First-principles data

CaCu3Cr2Sb2O12 (space group Pn-3, #201) | HSE06 | high-frequency dielectric constant: 4.60 | refr. index: 2.14 | optical anisotropy Δn: 0.000 | sub-gap reflectivity R: 0.133 | electronic polarizability volume: 27.0 Å³ per formula unit
Ta2W2O11 (space group C2, #5) | HSE06 | high-frequency dielectric constant: 3.47 | refr. index: 1.86 | optical anisotropy Δn: 0.077 | sub-gap reflectivity R: 0.091 | electronic polarizability volume: 30.8 Å³ per formula unit